Simulation summary

HSE06 predicts that a C–Zn defect pair (C_O–Zn_Al) in corundum (alumina) (charge -1, spin 1, about C1 symmetry, nucleus: Al with 5 O at 1.87 to 2.01 Å and 1 C at 1.91 Å, 1.91 Å from the atom with the most spin) has a ²⁷Al CQ of -13.6 MHz, an EFG asymmetry parameter η of 0.12, a spin-up minus spin-down electron count in the atom's Voronoi cell of 0.012 electrons, an integrated s spin density inside the atomic PAW sphere of -0.005 electrons, an integrated p spin density inside the atomic PAW sphere of -0.004 electrons and a d contribution to the site's PAW-sphere spin magnetisation of 0.006 electrons.
HSE06 predicts that a Hf–Ti defect pair (Hf_Al–Ti_Al) in AlN (aluminum nitride) (charge 0, spin 1, about C1 symmetry, nucleus: Al with 4 N at 1.87 to 1.90 Å, 5.32 Å from the atom with the most spin) has a ²⁷Al CQ of -2.98 MHz, an EFG asymmetry parameter η of 0.40, a spin-up minus spin-down electron count in the atom's Voronoi cell of 0.005 electrons, an integrated s spin density inside the atomic PAW sphere of 0.002 electrons, an integrated p spin density inside the atomic PAW sphere of 0.002 electrons and a d contribution to the site's PAW-sphere spin magnetisation of 0.001 electrons.